Calculated properties

formula & symmetry & system & functional & remark & result \\
\hline
GeSc$_2$Te$_4$ & I$\bar{4}$m2 & - & DFT-r2SCAN & - & formation energy -0.94 eV atom⁻¹ \\
In3Ga2N5 & R3m & neutral In vacancy (site 1 of 3), 30-atom cell & r²SCAN+rVV10 & - & total magnetization of the cell 3 μ_B; largest on-site spin moment 0.737 μ_B \\
ScNiAlN & P4/nmm & (101) surface, 9.4 Å film & BEEF-vdW & doubtful: it includes the strain energy of another functional's geometry & E$_{surf}$ 1.41 J m-2 \\
Pt3Al & Pm-3m & (311) surface, 5.8 Å film & MACE-MPA-0 (machine-learned potential) & doubtful: the cells may differ in a second way, such as a distortion that only some of them made, so their differences needn't come from the stated change & E$_{surf}$ 1.89 J m-2 \\
CaAgSb & Pnma & - & TM & doubtful: it includes the strain energy of another functional's geometry & formation energy -0.69 eV atom⁻¹ \\
Ba2NiZn & R3m & (11-20) surface, 4.3 Å film & DFT-r2SCAN & - & mean nearest-neighbour distance 2.662 Å; height difference between the highest and lowest nuclei in the film 2.754 Å; separation of the closest pair of atoms 2.350 Å \\
Pb$_2$HgO$_2$Cl$_2$(110) & C2/m & thickness t = 7.3 Å & SCAN+rVV10 & - & ionization potential (IP) 7.02 eV \\
molybdenum vanadium oxide Mo$_2$VO$_6$ & P4$_2$/mnm & (001) facet, thickness t = 4.2 Å & SevenNet-l3i5 (machine-learned potential) & - & E$_{surf}$ 1.89 J m-2 \\
Ti-Au compound Ti$_3$Au$_5$ & P4/mmm & (110) facet, thickness t = 12.0 Å & DFT-HSE06 & - & workfunction 4.47 eV \\
hexagonal gadolinium(III) oxide & - & Cl-on-O substitution (4-fold site), 1 in every 18 substituted & DFT-r2SCAN & doubtful & total magnetization of the cell 83.8 μ_B; largest on-site spin moment 6.911 μ_B \\
Ir-Co-Al compound IrCo$_2$Al$_4$ & R$\bar{3}$m & (0001) facet, thickness t = 19.4 Å & HSE12s & doubtful: it includes the strain energy of another functional's geometry & E$_{surf}$ 1.97 J m-2 \\
Mg-Ir-Cu compound Mg$_3$Ir$_2$Cu & Cmmm & - & mBEEF & doubtful: it includes the strain energy of another functional's geometry & formation energy -0.29 eV atom⁻¹ \\
nickel(IV) oxide (NiO$_2$) & R$\bar{3}$m & sheet, 3L & DFT (LDA) & - & computed lowest direct bandgap 1.264 eV \\
InGa$_5$P$_5$As & Cm & neutral P on the Ga site (site 2 of 5), 36-atom supercell, elemental reference states & r²SCAN+rVV10 & - & formation energy 2.55 eV \\
yttrium palladium silicide YPd$_2$Si & P6$_3$/mmc & (10$\bar{1}$0) facet, thickness t = 14.7 Å & DFT-r2SCAN & - & density of electronic states g(E) within roughly 0.2 eV on either side of the Fermi level 0.453 states/eV per atom \\
HfTaNb4B8 & C2/m & - & DFT (LDA) & doubtful: it includes the strain energy of another functional's geometry & formation energy -0.88 eV atom⁻¹ \\
titanium vanadium tungsten carbide Ti$_3$VWC$_5$ & R3m & neutral vacancy on the Ti sublattice (site 3 of 3), simulation box of 40 atoms & DFT-PBEsol & doubtful: the average over energy may be far from the value at the Fermi level itself, and can even change the other way & density of electronic states g(E) within roughly 0.4 eV on either side of the Fermi level 0.346 states/eV per atom \\
Fr$_2$NbSeBr$_5$(100) & I4mm & thickness t = 7.6 Å & DFT-r2SCAN & - & conduction band minimum below the vacuum level 4.50 eV \\
Hf-Ga compound HfGa$_2$ & Cmmm & neutral vacancy on the Hf sublattice, Hf-rich case, periodic cell with 36 atoms & MACE-MPA-0 (machine-learned potential) & - & formation energy 2.04 eV \\
Zr$_2$Sn$_2$S$_7$Se & Pm & sheet, 1 ML & r²SCAN+rVV10 & - & CBM effective mass 0.37 m₀ \\
Ti-Ta-Co-Cu compound TiTaCo$_3$Cu & R3m & - & DFT (LDA) & - & density of electronic states g(E) within roughly 0.4 eV on either side of the Fermi level 1.337 states/eV per atom \\
Ca2Pt4Zn3Ga & P-4m2 & neutral Pt vacancy (site 1 of 3), 30-atom cell & DFT-PBEsol & - & density of electronic states g(E) within roughly 0.4 eV on either side of the Fermi level 0.357 states/eV per atom \\
titanium vanadium carbide Ti$_2$V$_3$C$_4$ & C2/m & (001) facet, thickness t = 6.3 Å & DFT-PBEsol & - & E$_{surf}$ 2.48 J m-2 \\
gold antimonide Au$_3$Sb$_2$ & R$\bar{3}$m & (11$\bar{2}$0) facet, thickness t = 5.9 Å & DFT (LDA) & - & workfunction 4.75 eV \\